Within r2SCAN+rVV10, RhBi2 (C2/m, #12) is found to have a relaxation strain of the exfoliated layer of 0.0 %, a bulk interlayer spacing of 6.19 angstrom and a shortest distance between atoms in adjacent layers of 3.63 angstrom.